Calculated properties

Task: estimate the DFT (r2SCAN) result for AgPd5Se (space group P4/mmm).
Answer: shear elastic modulus 42 GPa and elastic modulus (E) 116 GPa

Task: estimate the DFT (r2SCAN) result for PtPd2Co2 (space group I4/mmm).
Answer: shear elastic modulus 81 GPa and elastic modulus (E) 215 GPa

Q: What does DFT (r2SCAN) give for Sr3Pd4H11 (space group Fmm2)?
A: The shear elastic modulus is 36 GPa and the elastic modulus (E) is 93 GPa.

Task: estimate the DFT (r2SCAN) result for CsHfAsSe (space group P21/m).
Answer: shear elastic modulus 29 GPa and elastic modulus (E) 72 GPa